First-principles data

At the r2SCAN meta-GGA level, an O vacancy with added H near the interface of amorphous ZrO2 on amorphous Al2O3 (1.8 Å into the amorphous ZrO2 from interface 1) (remark: one site in one model; a metastable level in HSE06; the passivant doesn't stay bonded at the defect; its depth differs with its charge; the same calculation in HSE06 missed its lab check) shows a +3/+2 trap level above the valence band edge of amorphous ZrO2 of 3.44 eV and a +2/+1 trap level above the valence band edge of amorphous ZrO2 of 0.94 eV.